Calculated properties

According to r2SCAN meta-GGA, the (10-11) surface of SrGe2 [P-3m1] has an E_surf of 0.70 J/m².
At the r2SCAN+rVV10 level, InSe (114) [I41/a] shows an E_surf of 0.22 J/m².
At the DFT (PBEsol) level, NbWFe4 (20-21) [P63mc] shows an E_surf of 3.38 J/m².
According to r2SCAN meta-GGA, InGe2As (116) [I-42d] has an E_surf of 0.61 J/m².
According to r2SCAN+U, MnFe2TcO6 (0001) [R3] has an E_surf of 1.12 J/m².
According to r2SCAN meta-GGA, Lu4TiN5 (310) [I4/m] has an E_surf of 1.30 J/m².
According to r2SCAN meta-GGA, MnFeO3 (10-14) [R3] has an E_surf of 1.04 J/m².
At the r2SCAN+rVV10 level, the (211) surface of Cs2Te [I-42d] shows an E_surf of 0.21 J/m².
At the r2SCAN meta-GGA level, the (100) surface of BaSrZr2O6 [Cmmm] shows an E_surf of 1.19 J/m².
At the r2SCAN+rVV10 level, the (100) surface of Cs3AuPb2Sn2 [Pmmn] (another cut) shows an E_surf of 0.31 J/m².
At the r2SCAN meta-GGA level, the (11-1) surface of BiGaO3 [C2/c] shows an E_surf of 0.85 J/m².
At the r2SCAN+rVV10 level, rocksalt CdTe (100) [Fm-3m] shows an E_surf of 0.38 J/m².
At the r2SCAN meta-GGA level, Zr3NbNi2 (110) [Fd-3m] (no spin) shows an E_surf of 2.05 J/m².
According to r2SCAN meta-GGA, K3AsSe2S2 (111) [Pnma] has an E_surf of 0.23 J/m².
At the r2SCAN meta-GGA level, Th3P4-type Sm3S4 (110) shows an E_surf of 0.83 J/m².
According to r2SCAN meta-GGA, the (104) surface of Mo3Mn [P4/mmm] has an E_surf of 2.65 J/m².